formula; symmetry; case; theory; surface energy [J/m²]
WC-type vanadium nitride(303̄1) surface; P6̄m2, No. 187; -; GGA-PBEsol; 3.41
La₃Ru₈B₆(011) surface; Fmmm, No. 69; -; r2SCAN meta-GGA; 1.91
MgPd₂Au(116) surface; I4/mmm, No. 139; -; r2SCAN meta-GGA; 1.41
L12 FeNi₃(110) surface; -; -; r2SCAN meta-GGA; 2.64
SmInS3; Pmc21; (010) surface; r2SCAN meta-GGA; 0.40
Mg₂HfTa₃N₆(112̄0) surface; P6₃/mcm, No. 193; -; r2SCAN meta-GGA; 2.18
HfTi₃O₈(111) surface; P2/c, No. 13; -; r2SCAN meta-GGA; 1.11
Zn₄B₆O₁₃(110) surface; I4̄3m, No. 217; -; r2SCAN meta-GGA; 1.28
In₂AsSe(100) surface; P4/mmm, No. 123; -; r2SCAN+rVV10; 0.64
WGe2; Pnma; (103) surface; RPBE; 1.39
Rb2SbBr5; I4mm; (211) surface; r2SCAN+rVV10; 0.20
Y₂Co₂Al(001) surface; Immm, No. 71; -; r2SCAN meta-GGA; 1.12